Simulation summary

formula & space group & system & method & remark & result \\
\hline
Si(111) slab with every first-layer Si singly terminated by F & - & C atom (bonded to H, N and C; one of 2 alike) of intact adsorbed pyridine, at a coverage of 0.87/nm² & r2SCAN on r2SCAN+rVV10 geometries & an idealized termination & ground-state partial charge on C from Bader analysis 0.40 e \\
bare β-Si3N4(10-10) & - & C atom (in C2H5; bonded to 2 H and C, and to Si of the surface) of reacted ZnEt2 (split into C2H5Zn (on N) and C2H5 (on Si)), coverage 0.76 per nm² & r2SCAN on r2SCAN+rVV10 geometries & other products may be lower & ground-state partial charge on C from Bader analysis -0.72 e; C Bader charge (core-hole state, incl. hole charge) -1.41 e; gain in QTAIM electron population of the adsorbate due to the core hole (exaggerates the charge transfer) 0.23 \\
Cu(100) (clean surface) & - & C atom (in CO; bonded to O, and to 4 Cu of the surface) of the adsorbed product of the step CoCp(CO)2 → Co(C5H5)(CO)* + CO*, at a coverage of 0.99/nm² & r2SCAN on r2SCAN+rVV10 geometries & the product may have lower forms & ground-state partial charge on C from Bader analysis 0.65 e; C Bader charge (core-hole state, incl. hole charge) -0.05 e; gain in QTAIM electron population of the adsorbate due to the core hole (exaggerates the charge transfer) 1.18 \\
Ru(0001)-(2×2) with 0.25 ML of O in hcp sites & - & C atom (bonded to 2 H, C and Zn; C-C 1.52 Å, C-Zn 1.95 Å) of intact adsorbed ZnEt2, at a coverage of 0.57/nm² & r2SCAN on r2SCAN+rVV10 geometries & at best metastable, as a reacted form is lower & ground-state partial charge on C from Bader analysis -0.30 e; C Bader charge (core-hole state, incl. hole charge) -1.14 e; gain in QTAIM electron population of the adsorbate due to the core hole (exaggerates the charge transfer) 0.38 \\
pristine (-111) facet of m-HfO2 & - & C atom (in CH3Cl2Si; bonded to 3 H and Si) of reacted SiMeCl3 (split into CH3Cl2Si (on Hf and O) and Cl (on Hf)), at a coverage of 0.76/nm² & r2SCAN on r2SCAN+rVV10 geometries & other products may be lower & ground-state partial charge on C from Bader analysis -0.80 e; C Bader charge (core-hole state, incl. hole charge) -1.45 e; gain in QTAIM electron population of the adsorbate due to the core hole (exaggerates the charge transfer) 0.15 \\
Mo(110) (clean surface) & - & C atom (bonded to N and 3 C) of intact adsorbed tBuNH2, at a coverage of 0.89/nm² & r2SCAN on r2SCAN+rVV10 geometries & - & ground-state partial charge on C from Bader analysis 0.38 e; C Bader charge (core-hole state, incl. hole charge) -0.72 e; gain in QTAIM electron population of the adsorbate due to the core hole (exaggerates the charge transfer) 0.40 \\
bare MgO(100) & - & C atom (in C5HF6O2; bonded to O and 2 C; one of 2 alike) of reacted hexafluoroacetylacetone (enol) (split into C5HF6O2 (on Mg) and H (on O)), coverage 0.71 per nm² & r2SCAN on r2SCAN+rVV10 geometries & other products may be lower; less sure, as electrons probably drifted into a level that the hole pulls down & C Bader charge (core-hole state, incl. hole charge) -0.21 e; gain in QTAIM electron population of the adsorbate due to the core hole (exaggerates the charge transfer) 0.32 \\
clean (100) surface of germanium with p(2×2) ordering of buckled dimers & - & C atom (bonded to H and 2 C; one of 2 alike) of intact adsorbed MgCp2, at a coverage of 0.78/nm² & r2SCAN on r2SCAN+rVV10 geometries & partly dissociated, with a bond stretched by over 18%; less sure, as electrons probably drifted into a level that the hole pulls down & C Bader charge (core-hole state, incl. hole charge) -1.23 e; gain in QTAIM electron population of the adsorbate due to the core hole (exaggerates the charge transfer) 0.34 \\
Ir(111) (clean surface) & - & C atom (bonded to 2 C and Co, and to Ir of the surface) of intact adsorbed dicobalt hexacarbonyl tert-butylacetylene, at a coverage of 0.63/nm² & r2SCAN on r2SCAN+rVV10 geometries & partly dissociated, with a bond stretched by over 18%; at best metastable, as a reacted form is lower & ground-state partial charge on C from Bader analysis -0.22 e; C Bader charge (core-hole state, incl. hole charge) -0.98 e; gain in QTAIM electron population of the adsorbate due to the core hole (exaggerates the charge transfer) 1.05 \\
clean TiN(100) & - & C atom (in C4H10Ga; bonded to 2 H, C and Ga; one of 2 alike) of the adsorbed product of the step GaEt3 → GaEt2* + Et*, at a coverage of 0.86/nm² & r2SCAN on r2SCAN+rVV10 geometries & the product may have lower forms & ground-state partial charge on C from Bader analysis -0.32 e; C Bader charge (core-hole state, incl. hole charge) -1.14 e; gain in QTAIM electron population of the adsorbate due to the core hole (exaggerates the charge transfer) 0.64; spread of initial-state C 1s binding-energy shifts over like sites (maximum minus minimum) 0.13 eV \\
α-cristobalite SiO2(101) with 4.9 single silanols per nm² & - & C atom (in C7H17HfN2O2; bonded to 2 H, N and C; one of 2 alike) of the adsorbed product of the step O-Hf(NEtMe)3* + HCOOH → O-Hf(NEtMe)2(O2CH)* + HNEtMe (earlier: Hf(NEtMe)4 binds at O-H and loses NEtMe as HNEtMe), coverage 0.61 per nm² & r2SCAN on r2SCAN+rVV10 geometries & the product may have lower forms & ground-state partial charge on C from Bader analysis 0.39 e; C Bader charge (core-hole state, incl. hole charge) -0.73 e; gain in QTAIM electron population of the adsorbate due to the core hole (exaggerates the charge transfer) 0.07; spread of initial-state C 1s binding-energy shifts over like sites (maximum minus minimum) 0.17 eV \\
4H-carborundum & - & Ga_Si-S_C complex, 4H polytype, charge +1, on the Si site with 4 C at 1.89 to 1.90 Å and the C site with 4 Si at 1.89 Å, atom: C with 3 Si at 1.85 to 1.86 Å and 1 Ga at 1.95 Å, 1.9 Å from the defect & r²SCAN & - & ground-state q_Bader(C) -2.52 e; change in C Bader charge relative to the perfect crystal 0.25 e \\
hydroxylated h-La2O3(0001) with 10.0 OH nm⁻² & - & C atom (in C6H17HfN2O; bonded to 3 H and C; one of 2 alike) of the adsorbed product of the step O-Hf(NEtMe)3* + H2O → O-Hf(NEtMe)2(OH)* + HNEtMe (earlier: Hf(NEtMe)4 binds at O-H and loses NEtMe as HNEtMe), at a coverage of 0.83/nm² & r2SCAN on r2SCAN+rVV10 geometries & one of several forms of this termination; the surface is metastable, as it has a lower form; the product may have lower forms; a little less sure, as it converged slowly & C Bader charge (core-hole state, incl. hole charge) -1.07 e; gain in QTAIM electron population of the adsorbate due to the core hole (exaggerates the charge transfer) 0.13 \\
cubic BN (boron nitride) & F-43m, No. 216 & C_N-C_N complex, charge 0, atom: C with 4 B at 1.56 to 1.73 Å, part of the defect & r²SCAN & - & ground-state q_Bader(C) -1.96 e \\
(2×2) phase of fcc-site O on Pt(111) at 1/4 ML coverage & - & C atom (in C9H9O3Ru; bonded to O and Ru, and to Pt of the surface; C-O 1.17 Å, C-Ru 2.18 Å, C-surface Pt 2.02 Å) of the adsorbed product of the step Ru(dmbd)(CO)3 → C9H9O3Ru* + H* (Ru(dmbd)(CO)3 dissociates at a C-H bond of one of the diene's methyls; dmbd = 2,3-dimethylbutadiene), at a coverage of 0.94/nm² & r2SCAN on r2SCAN+rVV10 geometries & the program warned about the relaxation's electronic state; the product may have lower forms & ground-state partial charge on C from Bader analysis 0.90 e; C Bader charge (core-hole state, incl. hole charge) 0.25 e; gain in QTAIM electron population of the adsorbate due to the core hole (exaggerates the charge transfer) 1.02 \\
hydroxylated anatase TiO2(001), with 4.7 terminal OH per nm² & - & C atom (in CH3O; bonded to 3 H and O) of the adsorbed product of the step OH* + MeOH → OMe* + H2O, coverage 0.78 per nm² & r2SCAN on r2SCAN+rVV10 geometries & the real surface's full reconstruction is left out; the product may have lower forms & ground-state partial charge on C from Bader analysis 0.47 e; C Bader charge (core-hole state, incl. hole charge) -0.59 e; gain in QTAIM electron population of the adsorbate due to the core hole (exaggerates the charge transfer) 0.23 \\
bare α-Al2O3(1-102) & - & C atom (in C2H5S; bonded to 3 H and C) of reacted EtSH (split into C2H5S (on Al) and H (on O)), coverage 0.82 per nm² & r2SCAN on r2SCAN+rVV10 geometries & other products may be lower & ground-state partial charge on C from Bader analysis -0.06 e; C Bader charge (core-hole state, incl. hole charge) -1.16 e; gain in QTAIM electron population of the adsorbate due to the core hole (exaggerates the charge transfer) 0.13 \\
clean GaN(10-10) & - & C atom (bonded to 3 H and N; one of 2 alike) of intact adsorbed SiMe3(NMe2), at a coverage of 1.01/nm² & r2SCAN on r2SCAN+rVV10 geometries & at best metastable, as a reacted form is lower & ground-state partial charge on C from Bader analysis 0.25 e; C Bader charge (core-hole state, incl. hole charge) -0.82 e; gain in QTAIM electron population of the adsorbate due to the core hole (exaggerates the charge transfer) 0.16; spread of initial-state C 1s binding-energy shifts over like sites (maximum minus minimum) 0.10 eV \\
Rh(111) (clean surface) & - & C atom (in C5H5Co; bonded to H, 2 C and Co; one of 5 alike) of the adsorbed product of the step Co(C5H5)(CO)* → Co(C5H5)* + CO* (earlier: CoCp(CO)2 dissociates at its bond to CO), at a coverage of 1.01/nm² & r2SCAN on r2SCAN+rVV10 geometries & may be in another magnetic state; the product may have lower forms & ground-state partial charge on C from Bader analysis -0.10 e; C Bader charge (core-hole state, incl. hole charge) -1.24 e; gain in QTAIM electron population of the adsorbate due to the core hole (exaggerates the charge transfer) 0.82; spread of initial-state C 1s binding-energy shifts over like sites (maximum minus minimum) 0.09 eV \\
hexagonal TaN (tantalum(III) nitride) & P-62m, No. 189 & C_i, another low site, C takes a site of N and pushes that atom out, C next to 5 Ta, host N displaced off the lattice sites, 0.02 Å from the nearest ideal N site, displaced host atom 3.7 Å away & r²SCAN & - & q_Bader(C) -1.78 e; V_Bader(C) 10.8 Å3 \\
bare Co(0001) & - & C atom (bonded to 3 H and C; 2.7 Å above the adsorbate-free surface's top heavy atom) of intact adsorbed AlEt3, coverage 1.19 per nm² & r2SCAN on r2SCAN+rVV10 geometries & partly dissociated, with a bond stretched by over 18%; at best metastable, as a reacted form is lower & ground-state partial charge on C from Bader analysis -0.06 e; C Bader charge (core-hole state, incl. hole charge) -1.12 e; gain in QTAIM electron population of the adsorbate due to the core hole (exaggerates the charge transfer) 0.55 \\
hydroxylated monoclinic ZrO2(-111), with 4.5 bridging OH per nm² & - & C atom (bonded to H, O and 2 C) of intact adsorbed AlMe2(OiPr), coverage 0.75 per nm² & r2SCAN on r2SCAN+rVV10 geometries & a bond of the surface opens & ground-state partial charge on C from Bader analysis 0.49 e; C Bader charge (core-hole state, incl. hole charge) -0.59 e; gain in QTAIM electron population of the adsorbate due to the core hole (exaggerates the charge transfer) 0.13 \\
amorphous Ta2O5 with 4.7 OH groups/nm² & - & C atom (bonded to 2 O and C) of intact adsorbed acetic acid, at a coverage of 0.79/nm² & r2SCAN on r2SCAN+rVV10 geometries & one small patch, and a learned potential made the glass; the surface is metastable, as it has a lower form; at best metastable, as a reacted form is lower & ground-state partial charge on C from Bader analysis 1.61 e \\
single C atom inserted into amorphous Ti35Al15N50 & - & in one cell, at the most stable site, with nearby atoms Ti 2.04, Al 2.07, Ti 2.13, Ti 2.14, Ti 2.24, Ti 2.25 Å away & r²SCAN & a most stable site has a host atom moved to another place, and a lower one may have been missed; a learned potential made the glass & partial charge on carbon from Bader analysis -2.25 e; C partial volume (approx.) 1.8 Å3; displacement of the most displaced host atom (N) 2.59 Å \\